Q: What does r2SCAN give for an O atom (bonded to 1 In, 1 Ga and 2 Zn; 3.57 Å from the defect) at interstitial H (charge -1; as H on metal; nearest metals Zn at 1.6 Å, Zn at 2.6 Å, Ga at 2.7 Å, Zn at 3.1 Å and In at 3.1 Å) in low-density non-crystalline InGaZnO<sub>4</sub> (mass density 5.24 g/cm³) (remark: such values missed their lab check; a learned potential made the glass; usually not the lowest form at this charge)?
A: The quadrupole coupling C_Q of ¹⁷O is -2.65 MHz and the field-gradient asymmetry η is 0.17.